## SiO2 on Si(110), Si atom (bonded to 4 O at 1.58 to 1.74 Å; 2.3 Å from the defect's centre; 3.3 Å into the amorphous SiO2 from the interface) at interstitial H (charge +1; 4.3 Å into the amorphous SiO2 from the interface) in a stack
HSE06 ΔSCF results
remark: atoms' shifts narrowly missed their lab check; one small model of the interface; the frozen core made Si's shifts 12% too large in test molecules; includes this model's interface dipole
silicon 2p core-electron binding energy relative to its average inside the Si with the defect absent: 5.33 eV